Simulation summary

Crystal  Case  Method  Remark  Energy of adsorption before the reaction step (negative if bound) [eV]
β-Si₃N₄(0001) passivated by 6.0 NH₂ and 6.0 NH per nm²  etch step (*N)HfF3 + HCl(g) → *NH + HfClF3(g) (HCl breaking the last Hf-N back bond; once the site has reacted with 2 HF; Hf in place of the reacting Si atom; the site also has a dative bond to *NH2), 1.50 nm² cell  RPBE//r2SCAN+rVV10  not checked against measurements; a proton is already shared or passed in the adsorbed state  -0.49